DFT results

[r²SCAN] BN (F-43m), Re on B's site (remark: this charge state isn't settled): shortest Re–N separation, defect charge +2 = 1.83 Å, off-centre displacement of the Re atom at charge +2 = 0.03 Å, shortest Re–N separation, defect charge +1 = 1.85 Å, off-centre displacement of the Re atom at charge +1 = 0.02 Å, shortest Re–N separation, defect charge 0 = 1.87 Å, off-centre displacement of the Re atom at charge 0 = 0.01 Å